We ran r2SCAN meta-GGA on an In atom (bonded to 5 O; to 6 O without the defect; 2.64 Å from the defect) at an O vacancy holding one H (charge +1; as H on metal; the missing O was bonded to 1 In and 3 Zn; nearest metals Zn at 2.0 Å, Zn at 2.2 Å, In at 2.6 Å, Zn at 2.7 Å and Zn at 3.2 Å) in a-InZnO (In:Zn = 1:5) (remark: not checked against measurements; a learned potential made the glass; without the cell's charged background, about 0.2 eV higher per unit of positive charge; with the core hole its sign may differ) and found that its initial-state contribution to the In 1s binding energy shift from the average over In atoms in the defect-free film is 0.18 eV and its initial-state ΔBE(In 1s) vs. the same atom without the defect is 0.29 eV.
We ran HSE06 hybrid DFT on the In-vacancy pair (In(Ga)–V(O)) in beta-gallium sesquioxide (charge +1, spin 1/2, on the Ga site with 4 O at a mean 1.84 Å and the O site with 3 Ga at a mean 1.91 Å, about Cs symmetry, nucleus: O with 2 Ga at 1.82 to 1.92 Å and 1 In at 2.05 Å, 2.05 Å from the atom with the most spin, mean of 2 alike) (remark: this charge is never the stable one) and found that its ¹⁷O isotropic hyperfine coupling constant is -31.5 MHz, its anisotropic part b of the ¹⁷O hyperfine interaction (A∥ = a_iso + 2b) is -10.4 MHz, its e²qQ/h for ¹⁷O is 6.58 MHz, its asymmetry of the EFG tensor is 0.29, its spin density integrated over the atom's Voronoi cell is 0.060 electrons and its site-projected net spin of s character (PAW sphere) is 0.004 electrons.
We ran HSE06 on r2SCAN geometries on an O atom (bonded to 2 In and 2 Zn; 3.30 Å from the defect) at interstitial H (charge +1; as a hydroxyl; nearest metals In at 2.5 Å, In at 2.6 Å, Zn at 2.7 Å, In at 2.8 Å and Zn at 2.9 Å) in a-InZnO (In:Zn = 2:1) (remark: such values missed their lab check; a learned potential made the glass; the sign means little, as η is near 1) and found that its NQCC C_Q for ¹⁷O is -3.90 MHz.
We ran r2SCAN on HSE06 geometries on the Sn-Cu pair (Sn(Si)–Cu(i)) in elemental silicon-I (charge 0, spin 1/2, about C2v symmetry, nucleus: Si with 4 Si at 2.34 to 2.36 Å, 4.77 Å from the atom with the most spin, mean of 2 alike) (remark: probably depends on the cell's size) and found that its spin density integrated over the atom's Voronoi cell is 0.022 electrons.